Computed values

[DFT (r2SCAN)] Al1 Nb2 Ru5 Si2 (P4/mbm): σ_abs/V for a small spherical nanoparticle in water at λ = 400–700 nm = 9.0 μm²/μm³, σ_abs/V for a small spherical nanoparticle in water at λ = 700–1350 nm = 3.3 μm²/μm³